Calculated properties

* free-standing (001) slab of tetragonal (P42/nmc) Hf0.5Zr0.5O2 with 6 cation layers, indexed with a = 3.6 Å, b = 3.6 Å, c = 5.2 Å, alternating Hf/Zr layers, coverage of 4 H2O per 26 Å² surface cell on each side: HSE06 on r2SCAN+rVV10 geometries (remark: the same calculation in r2SCAN+rVV10 missed its lab check; it may have no barrier to the lower form; only metastable) surface energy (mean of both faces, relative to the crystal and free H2O at 0 K) -0.47 J/m²